Simulation summary

FeSeS (space group Pmn2_1, #31), shear strain of +2.25% between the [010] and [001] directions / DFT-PBEsol / strain-induced change in total energy 3.273 meV atom⁻¹ / τ 3.241 GPa
CsLi2BiBr6 (space group R-3, #148), -0.5% (10-10) biaxial strain / DFT-PBEsol / strain-induced change in total energy 0.140 meV atom⁻¹ / average in-plane normal stress (+ tensile, − compressive) -0.126 GPa